Simulation summary

We ran DFT (r2SCAN) on Na6SiO4(O2)2 (space group P2_1/m) (remark: the magnetic order is undecided) and found that its largest atomic magnetic moment is 0.31 Bohr magnetons, its volume magnetization μ_0M is 0.11 T and its energy by which FM order is favored over the best competing order is 0.0 meV per magnetic atom.